[r²SCAN] Sc2Rh4ZnAl in #123: D(E) averaged from about 0.2 eV below to about 0.2 eV above EF = 0.306 states/eV per atom, Voigt–Reuss–Hill shear modulus = 80.41 GPa, Hill-averaged Young's modulus = 208.9 GPa, single-crystal elastic constant C11 = 282.2 GPa, single-crystal elastic constant C12 = 118.4 GPa, single-crystal elastic constant C13 = 119.5 GPa
[PBEsol] ZnSiO3 in #155, (0001)-plane biaxial strain: -0.5%: static relative permittivity = 16.5
[MACE-MPA-0 (machine-learned potential)] Pb2Ge3C in #156: bulk modulus B0 = 40 GPa
[mTASK] NaLi2Rh3S6 in #148, uniaxially strained by +1.6% along [0001], zero transverse strain: harmonic mean of the directional hole effective masses = 1.238 m_e